Al(CH₃)₃ adsorbate on gamma-TiAl(110) (Al termination) precovered with Br at 7.3 nm⁻², 1.37 nm² cell by rev-vdW-DF2 (remark: the surface itself rearranges; an adsorbed state may be short-lived; it may split as it lands; the layer has a lower arrangement that the search missed; may include a further rebuilding of the surface) => net Bader charge of the adsorbate 0.04 e, work function change upon adsorption, ΔΦ -0.35 eV, upper end of the adsorbate's harmonic vibrational spectrum 3057 cm⁻¹
N₂ on GaN(0001), top Ga atoms three-quarters NH₂-terminated and one-quarter NH₃-terminated, coverage 0.95 per nm², intact by r²SCAN+rVV10 (remark: the slab has an unscreened polarization field) => net Bader charge of the adsorbate -0.01 e, change in vacuum level on adsorption 0.00 eV